Simulation summary

| Formula | System | Theory | Remark | Oxygen K-edge photoabsorption onset (defined by σ reaching 0.25 Mb) [eV] | O K-edge XAS centroid (528–548 eV) [eV] | E_peak (O K-edge XAS, peak 1 of 2) [eV] | O K-edge absorption peak energy (2nd of 2 peaks) [eV] |
|---|---|---|---|---|---|---|---|
| a-InGaZnO4 at a low density of 5.53 g/cm³ | O atom (neighbours Zn at 1.98 Å (which has 4 O), Zn at 2.00 Å (4 O), In at 2.16 Å (5 O), In at 2.20 Å (6 O)), undefected host, quenched structure no. 7, broadening width 1 eV, energies corrected to reproduce the experimental peak in ZnO | LAK with a full core hole on r2SCAN geometries | such values missed their lab check; a learned potential made the glass | 532.12 | 538.12 | 533.8 | 536.2 |